First-principles data

formula; symmetry; system; theory; remark; result
Hf₂ZrTaSi₈; C222, orthorhombic; -; DFT (PBE); -; electronic DOS in a window of about ±0.4 eV centered on the Fermi energy 0.251 states/eV per atom
beta-MoGe₂; -; ε_biaxial = +1%, strain plane (001); DFT (PBE); -; electronic DOS in a window of about ±0.4 eV centered on the Fermi energy 0.240 states/eV per atom
LiMgCo12P8; P-6m2; -; DFT (PBEsol); -; electronic DOS in a window of about ±0.4 eV centered on the Fermi energy 0.603 states/eV per atom
ordered Si₀.₅Ge₂.₅C; P4̄2m, tetragonal; Al_Ge (next to 4 Ge), sublattice concentration 1/20; DFT (PBE); -; electronic DOS in a window of about ±0.4 eV centered on the Fermi energy 0.183 states/eV per atom
ThGaSi; I4̄m2, tetragonal; V_Th (q = 0) (next to 4 Ga and 8 Si), supercell of 30 atoms; r2SCAN+D3(BJ); -; electronic DOS in a window of about ±0.4 eV centered on the Fermi energy 0.556 states/eV per atom
ordered Sn₀.₂₅Ge₀.₇₅; P6₃mc, hexagonal; -; DFT (PBEsol); -; electronic DOS in a window of about ±0.4 eV centered on the Fermi energy 0.110 states/eV per atom
Li₃FeCo₂O₆; C2/m, monoclinic; V_O (q = 0) (next to 2 Co, 1 Fe and 3 Li), supercell of 36 atoms; DFT (PBEsol); -; "electronic DOS in a window of about ±0.4 eV centered on the Fermi energy 0.280 states/eV per atom; near-EF spin polarization -42.89 %; total spin moment ms of the cell 11 μ_B; maximum site-projected spin moment 3.614 μ_B"
Hf₂CO; R3̄m, rhombohedral; N_O, with 25% nitrogen; rev-vdW-DF2; -; electronic DOS in a window of about ±0.4 eV centered on the Fermi energy 0.272 states/eV per atom
Fe7Co; Im-3m; Mn substituting for Co, 1 in 4; DFT (PBEsol); -; "electronic DOS in a window of about ±0.4 eV centered on the Fermi energy 0.915 states/eV per atom; near-EF spin polarization 24.04 %; total spin moment ms of the cell 68.08 μ_B; maximum site-projected spin moment 2.308 μ_B"
CrB; Cmcm; neutral Cr-on-B antisite, 24-atom cell; DFT-LDA; -; electronic DOS in a window of about ±0.4 eV centered on the Fermi energy 0.686 states/eV per atom
RhIrO₄; Cmmm, orthorhombic; -; DFT (PBEsol); -; electronic DOS in a window of about ±0.4 eV centered on the Fermi energy 0.481 states/eV per atom
murdochite-type Ni₆MnO₈; -; N_O (6-fold site), with 6.25% nitrogen; DFT (PBE); not the ground state; "electronic DOS in a window of about ±0.4 eV centered on the Fermi energy 0.598 states/eV per atom; near-EF spin polarization -20.74 %; total spin moment ms of the cell 21.6 μ_B; maximum site-projected spin moment 2.688 μ_B"
eta2-AlCu; C2/m, monoclinic; Zn_Cu (site 2 of 3), with 10% zinc; r2SCAN meta-GGA; -; electronic DOS in a window of about ±0.4 eV centered on the Fermi energy 0.208 states/eV per atom
Ba2Mg4Pb3Sb; P-4m2; -; PW91; -; electronic DOS in a window of about ±0.4 eV centered on the Fermi energy 0.225 states/eV per atom
GeSi₃C₃Sn; P3m1, trigonal; V_Si (q = 0) (site 3 of 3), supercell of 32 atoms; DFT (PBEsol); -; electronic DOS in a window of about ±0.4 eV centered on the Fermi energy 0.170 states/eV per atom
CoSi₂; I4/mmm, tetragonal; ε_biaxial = -1.2%, strain plane (001); SCAN; -; electronic DOS in a window of about ±0.4 eV centered on the Fermi energy 0.335 states/eV per atom